r²SCAN predicts that CaAg2O4 (I41/a, tetragonal) has a 1D u_rms(Ag) at 0 K of 0.033 Å, a 1D u_rms(Ca) at 0 K of 0.049 Å and a 1D u_rms(O) at 0 K of 0.056 Å.